Calculated properties

Crystal & Symmetry & Case & Method & Remark & Maximum zone-center phonon frequency (no LO-TO splitting) [cm-1] \\
\hline
Heusler Co₂MnSi & Fm-3m & +4.5% biaxial strain in the (110) plane & DFT-PBEsol & without LO-TO splitting & 349 \\
YScIn2N4 & P4mm & -2% biaxial strain in the (001) plane & DFT-PBEsol & without LO-TO splitting & 584 \\